CuFeRu2O6 (Ibca); r2SCAN+U; density ρ: 6.52 g/cm^3; E_hull (compound itself excluded from the hull): 148 meV atom⁻¹; DOS at the Fermi level: 0.28 per eV per atom
ZnCo2HfO6 (Pna21); r2SCAN+U; density ρ: 7.42 g/cm^3
MnCo2Ga4 (P4/mmm); r²SCAN; maximum local moment m_max: 3.14 Bohr magnetons; Js: 0.18 T; magnitude of the spin polarization at the Fermi level: 15 %; energy advantage of parallel spin alignment over the best alternative arrangement: 35.8 meV per magnetic atom
K5Hf3Ti4Te14 (P-3m1); r²SCAN (remark: the magnetic order is undecided); maximum local moment m_max: 0.99 Bohr magnetons; Js: 0.05 T; magnitude of the spin polarization at the Fermi level: 64 %; energy advantage of parallel spin alignment over the best alternative arrangement: 0.0 meV per magnetic atom